| compound | space group | system | experiment | theory | remark | result |
|---|---|---|---|---|---|---|
| ScTiN2 | Pmmn | - | - | MACE-MPA-0 (machine-learned potential) | - | volume per atom 10 Å^3/atom |
| orthorhombic Zr2N2O | Pnma | (001) surface, 8.4 Å film | - | DFT (PBEsol) | - | surface energy per unit area 2.1 J m-2 |
| orthorhombic Zr2NbCN2 | Imm2 | substitutional oxygen impurity at the nitrogen site (O_N) (site 2 of 2), 1 in 10 | - | DFT (PBEsol) | doubtful: it relaxed to a cell whose proportions differ from the given one's by over 8% | density of electronic states g(E) within roughly 0.4 eV on either side of the Fermi level 0.352 states/eV per atom |
| tetragonal Cd5S3Se2 | I-4m2 | (100) surface, 8.4 Å film | - | DFT (PBEsol) | - | surface energy per unit area 0.4 J m-2 |
| trigonal SnSi4C5 | P3m1 | - | - | hybrid DFT (HSE06) | - | calculated maximum gap around the Fermi energy 1.518 eV; calculated energy separation between the highest filled and lowest empty states 1.518 eV |
| orthorhombic HfTiO4 | P2_12_12 | - | HfTiO4 (orthorhombic, Pbcn): optical gap = 3.42 eV (nanostructure, nanocrystalline sputtered film, allowed indirect transition, optical transmission) | hybrid DFT (HSE06) | - | calculated maximum gap around the Fermi energy 4.301 eV; calculated energy separation between the highest filled and lowest empty states 4.301 eV |
| monoclinic Hf3NbN4 | C2/m | (100) surface, 15.5 Å film | - | DFT (r2SCAN) | - | density of electronic states g(E) within roughly 0.2 eV on either side of the Fermi level 0.404 states/eV per atom |
| cubic SrTiO3 | - | neutral strontium vacancy (V_Sr), 35-atom cell | - | DFT (PBEsol) | doubtful | net spin magnetization integrated over the cell 1.957 μB |
| orthorhombic MgHg3ZnTe5 | Imm2 | - | - | PET-OMat-S (machine-learned potential) | - | volume per atom 35 Å^3/atom |
| orthorhombic TaWMo2S8 | Pmm2 | neutral tungsten-on-sulfur antisite (W_S) (next to 1 Mo and 2 W), 24-atom cell | - | r2SCAN+rVV10 | - | density of electronic states g(E) within roughly 0.4 eV on either side of the Fermi level 0.212 states/eV per atom |
| rhombohedral ScTaPd2Sn2 | R3m | (11-20) surface, 4.5 Å film | - | MACE-MPA-0 (machine-learned potential) | - | surface energy per unit area 1.2 J m-2 |
| hcp K | - | (0001) surface, 11.7 Å film | - | DFT (PBE) | - | density of electronic states g(E) within roughly 0.2 eV on either side of the Fermi level 0.808 states/eV per atom |